Calculations on a vacancy on the Ga sublattice adjacent to a vacancy on the N sublattice in GaN (charge +3, spin 3/2, about Cs symmetry, nucleus: Ga with 4 N at 1.93 to 1.95 Å, 1.94 Å from the atom with the most spin, mean of 2 alike) with HSE06 (remark: a state with opposed spins is lower; the ground state is unsure; the isotropic part lacks core polarization) yield a ⁶⁹Ga principal hyperfine coupling constant (smallest in magnitude) of -32.7 MHz, an intermediate-magnitude principal value of the ⁶⁹Ga hyperfine tensor of -33.3 MHz and a gallium-69 hyperfine parameter along the principal axis of strongest coupling of -34.0 MHz.